At the HSE06 on r2SCAN geometries level, a Zn atom (bonded to 4 O; 3.57 Å from the defect) at interstitial H (charge +1; as a hydroxyl; nearest metals Zn at 2.3 Å, Zn at 2.5 Å, Zn at 2.5 Å, Zn at 2.6 Å and Zn at 2.7 Å) in amorphous Ga-Zn oxide (Ga:Zn = 1:5) (remark: such values missed their lab check; a learned potential made the glass) shows a ⁶⁷Zn quadrupole coupling constant (C_Q) of 15.7 MHz.
At the DFT-r2SCAN level, a Zn atom (bonded to 4 O at 1.88 to 2.21 Å) in amorphous gallium zinc oxide with an atomic Ga:Zn ratio of 1:2 (defect-free quenched configuration #5) (remark: such values missed their lab check; a learned potential made the glass) shows a ⁶⁷Zn quadrupole coupling constant (C_Q) of 32.2 MHz and an asymmetry parameter of the nuclear quadrupole interaction of 0.58.
At the LAK on r2SCAN geometries level, a Zn atom (bonded to 4 O; 3.21 Å from the defect) at interstitial H (charge -1; as a hydroxyl; nearest metals Zn at 2.5 Å, Zn at 2.5 Å, Zn at 2.6 Å, Zn at 2.7 Å and In at 2.9 Å) in amorphous indium zinc oxide with an atomic In:Zn ratio of 1:5 (remark: such values missed their lab check; a learned potential made the glass; it may ionize in a larger cell; metals trap two of the electrons, and in HSE06 such forms are almost never as stable as charge +1; includes a lasting rearrangement of the glass) shows a ⁶⁷Zn quadrupole coupling constant (C_Q) of 7.9 MHz.